r2SCAN+rVV10 predicts that α-quartz SiO$_2$(0001) with 9.7 F per nm², after adsorption of 0.7 HF per nm² (1.44 nm² surface cell) (remark: a rebuilt layer, which a real surface needn't reach) has a N$_{broken}$ (back bonds, per cell) of 1.